First-principles data

With DFT-PBEsol, we obtain for a 3-atom Ti cluster on α-cristobalite SiO2(101) with 4.9 F per nm² (lowest form found, unreacted with the surface) (remark: the same calculation in r2SCAN+rVV10 missed its lab check; rests on an intact structure that is metastable against reacting with the surface) an Eb/n relative to isolated adatoms (positive = attractive) of 2.79 eV, an E_(N−1) + E1 − EN (adsorbed clusters and isolated adatom) of 3.51 eV, a formation energy per atom with respect to bulk metal of 2.80 eV and a binding energy per atom relative to free atoms (positive = bound) of 3.02 eV.
With RPBE, we obtain for Cu_5 on TiN(111) whose next N layer is fully replaced by F (lowest-energy isomer identified, without surface reaction) (remark: the same calculation in r2SCAN+rVV10 missed its lab check; the program warned about an electronic state; an idealized termination; the flat form isn't level) an Eb/n relative to isolated adatoms (positive = attractive) of 1.52 eV, an E_(N−1) + E1 − EN (adsorbed clusters and isolated adatom) of 1.96 eV, a formation energy per atom with respect to bulk metal of 1.51 eV, a binding energy per atom relative to free atoms (positive = bound) of 1.53 eV and a binding energy relative to separate adsorbed clusters of 3 and 2 atoms (positive if bound) of 1.94 eV.
With r2SCAN+rVV10, we obtain for Ta_3 on single-layer MoS₂ (lowest-energy isomer identified, without surface reaction) (remark: this method missed its lab check; rests on an intact structure that is metastable against reacting with the surface) an Eb/n relative to isolated adatoms (positive = attractive) of 2.04 eV, a formation energy per atom with respect to bulk metal of 3.19 eV and a binding energy per atom relative to free atoms (positive = bound) of 5.12 eV.
Calculations on Ta_3 on Si(111):CH₃, one CH₃ per outermost Si atom (lowest-energy isomer identified, without surface reaction) with DFT-PBEsol (remark: the same calculation in r2SCAN+rVV10 missed its lab check; may include a change of the surface itself; rests on an intact structure that is metastable against reacting with the surface) yield an Eb/n relative to isolated adatoms (positive = attractive) of 4.36 eV, an E_(N−1) + E1 − EN (adsorbed clusters and isolated adatom) of 6.92 eV, a formation energy per atom with respect to bulk metal of 4.26 eV and a binding energy per atom relative to free atoms (positive = bound) of 4.67 eV.
With DFT-PBEsol, we obtain for Ru_5 cluster on the clean α-Al₂O₃(0001) surface (lowest-energy isomer identified, without surface reaction) (remark: the same calculation in r2SCAN+rVV10 missed its lab check) an Eb/n relative to isolated adatoms (positive = attractive) of 2.79 eV, an E_(N−1) + E1 − EN (adsorbed clusters and isolated adatom) of 3.79 eV, a formation energy per atom with respect to bulk metal of 2.78 eV, a binding energy per atom relative to free atoms (positive = bound) of 4.99 eV and a binding energy relative to separate adsorbed clusters of 3 and 2 atoms (positive if bound) of 4.47 eV.
Calculations on cluster of 3 Ti atoms on Ru(0001) (lowest-energy isomer identified, without surface reaction) with DFT-PBEsol (remark: the same calculation in r2SCAN+rVV10 missed its lab check) yield an Eb/n relative to isolated adatoms (positive = attractive) of -0.05 eV, an E_(N−1) + E1 − EN (adsorbed clusters and isolated adatom) of -0.03 eV, a formation energy per atom with respect to bulk metal of -0.86 eV and a binding energy per atom relative to free atoms (positive = bound) of 6.69 eV.
Calculations on the clean MgO(100) surface with an adsorbed Ir_3 cluster (lowest-energy isomer identified, without surface reaction) with r2SCAN+rVV10 (remark: this method missed its lab check) yield an Eb/n relative to isolated adatoms (positive = attractive) of 1.97 eV, an E_(N−1) + E1 − EN (adsorbed clusters and isolated adatom) of 3.41 eV, a formation energy per atom with respect to bulk metal of 3.53 eV and a binding energy per atom relative to free atoms (positive = bound) of 4.05 eV.